transition-state theory on HSE06-D3(BJ)//r2SCAN+rVV10 gives the reaction [C8H11O2Si]* + Mo(CO)6 → [C8H11O2Si]Mo(CO)5* + CO at a full inhibitor layer of trimethoxy(phenyl)silane (bound by SiPh(OMe)3 + H* → SiC8H11O2* + CH4O; 2.1 per nm²) on amorphous SiO₂ film surface with an areal OH density of 4.1/nm² (1.45 nm² cell, gas at 10 Pa) (remark: not checked against measurements; one patch of a glass that a learned potential made; the slab has a lower form; with estimated vibrations) an Arrhenius activation energy E_a with the adsorbed state as initial state, T = 250 °C of 1.31 eV, a log10(k/s⁻¹) from the adsorbed state at 250 °C of 0.5, a log10 of the rate constant of the reverse reaction in s⁻¹ at 250 °C of 8.4, an Arrhenius activation energy for desorption of the gaseous product at 250 °C of 0.14 eV, a log10 k in s⁻¹ for the product desorption step at 250 °C of 12.2 and a log10 of the reaction probability per impingement at T = 250 °C of -10.4.